DFT results

formula; symmetry; system; functional; compression modulus [GPa]
Zr₂Sn₂S₇Se; P3m1; -; PET-OMAD-S+D3(BJ) (machine-learned potential); 46
Au-In-Sn compound Au₂InSn; Pmmn; starting from the Pmmn structure; MACE-MPA-0 (machine-learned potential); 68
Ta-Ir-Ni compound TaIrNi₂; P4/mmm; using the TaCoNi₂ cell parameters; SevenNet-l3i5 (machine-learned potential); 393
Ra2Sr2SiGe; P-4m2; on the lattice of Ba2Sr2SiGe; PET-MAD-S 1.6 (machine-learned potential); 33